K migration by the vacancy mechanism in RuAl [Pm-3m] (on Ru's site, paired with a vacancy of Ru) was studied in r2SCAN meta-GGA, where its net atomic charge of K from Bader analysis, lowest-energy state equals 0.48 e, its μ(K) in the lowest-energy state equals 0 μB, its relaxation volume in the lowest-energy state equals 14.1 Å^3, its shortest K-Al distance in the lowest-energy state equals 2.73 angstrom and its shortest K-Ru distance in the lowest-energy state equals 2.98 angstrom.

K migration by the vacancy mechanism in Mo3Al [Pm-3n] (on Mo's site, paired with a vacancy of Mo) was studied in r2SCAN meta-GGA, where its net atomic charge of K from Bader analysis, lowest-energy state equals 0.55 e, its μ(K) in the lowest-energy state equals 0 μB, its relaxation volume in the lowest-energy state equals 6.7 Å^3, its shortest K-Al distance in the lowest-energy state equals 2.71 angstrom and its shortest K-Mo distance in the lowest-energy state equals 2.95 angstrom.

substitutional potassium on an tungsten site in a-W64B20N16 (average over sites) was studied in r2SCAN meta-GGA (remark: a learned potential made the glass), where its Bader partial charge of potassium equals 0.54 e, its volume enclosed by the zero-flux surfaces around K equals 12.4 Å^3, its K magnetic moment equals 0 μB and its nearest-neighbor distance of K equals 2.38 angstrom.